Computed values

Within r2SCAN + harmonic transition-state theory, a Si dangling bond (backed by three O) near the interface of SiO2 on Si0.75Ge0.25(001) strained to Si (3.6 Å into the amorphous SiO2 from interface 2, total charge 0, reaction: Si• + NH3 → Si-NH2 + H) (remark: one path at one site in one model; the bonds that change differ from those named; an end point may not be fully relaxed; the products have a lower arrangement; only H's modes are counted; no tunnelling; not checked against measurements) is found to have a deuterium kinetic isotope effect (kH/kD) for the backward reaction at 125 °C of 1.2 and a deuterium kinetic isotope effect (kH/kD) for the backward reaction at 400 °C of 1.3.

Within r2SCAN + harmonic transition-state theory, a Si DB backed by three N atoms near the interface of Si3N4 with the polar faces of Al0.25Ga0.75N (5.1 Å into the amorphous Si3N4 from interface 2, the N face, (000-1), of Al0.25Ga0.75N against Si3N4, total charge 0, reaction: Si• + NH3 → Si-NH2 + H) (remark: one path at one site in one model; the bonds that change differ from those named; only H's modes are counted, with one too many at the saddle; no tunnelling; not checked against measurements) is found to have a deuterium kinetic isotope effect (kH/kD) for the backward reaction at 125 °C of 0.8 and a deuterium kinetic isotope effect (kH/kD) for the backward reaction at 400 °C of 0.9.

a Ge dangling bond (backed by three Ge) near the interface of SiO2 on Ge(001) (1.1 Å into the Ge from interface 2, total charge 0, reaction: Ge-H → bare Ge + H in a nearby bond) was studied in r2SCAN + harmonic transition-state theory (remark: one path at one site in one model; the products have a lower arrangement; only H's modes are counted; no tunnelling; not checked against measurements), where its deuterium kinetic isotope effect (kH/kD) for the backward reaction at 125 °C equals 1.7 and its deuterium kinetic isotope effect (kH/kD) for the backward reaction at 400 °C equals 1.5.

A Si dangling bond (backed by two Si and one Ge, a centre of the Pb family) near the interface of SiO2 on Si0.5Ge0.5(001) pseudomorphic to Si (0.9 Å into the Si0.5Ge0.5 from interface 1, total charge 0, reaction: Si-F + H2O → Si-OH + HF) was studied in r2SCAN + harmonic transition-state theory (remark: one path at one site in one model; only H's modes are counted, with one too many at the saddle; no tunnelling; not checked against measurements), where its deuterium kinetic isotope effect (kH/kD) for the backward reaction at 125 °C equals 1.7 and its deuterium kinetic isotope effect (kH/kD) for the backward reaction at 400 °C equals 1.4.